Compound, Symmetry, Method, Mean distance from Y to its 2 nearest neighbours [Å]
Mg3Y4Co2, #10, r2SCAN, 2.759